| Compound | Symmetry | Case | Functional | Remark | Surface energy γ [J m⁻²] |
|---|---|---|---|---|---|
| orthorhombic Fe-Co-Ni compound FeCo5Ni12(0 1 0) surface | Cmmm, orthorhombic | slab thickness = 10.5 Å | HSE06 hybrid DFT | doubtful: it includes the strain energy of another functional's geometry | 1.9 |
| hexagonal scandium niobium boride ScNb2B6(10-10) surface | P6/mmm, hexagonal | slab thickness = 4.6 Å | HSE06 hybrid DFT | doubtful: it includes the strain energy of another functional's geometry | 4.1 |
| rhombohedral Mn-Fe-Ni compound MnFeNi2(11-20) surface | R3m, rhombohedral | slab thickness = 6.1 Å | MEAM (force field) | - | 2.0 |
| monoclinic Y3Se2S2(0 0 1) surface | C2/m, monoclinic | slab thickness = 6.8 Å | BEEF-vdW | doubtful: it includes the strain energy of another functional's geometry | 0.5 |